Simulation summary

compound & symmetry & functional & result \\
\hline
C$_{10}$H$_{10}$CdCl$_{2}$N$_{2}$S$_{2}$ & Fdd2 & r2SCAN+rVV10 & average volume per atom 12.7 Å³/atom \\
AgZrSnS4 & Imma & r2SCAN & hyperbolic window width 0.16 eV; absorptive part ε$_{2}$ of the interband dielectric function averaged from 800 to 2500 nm 1.3 \\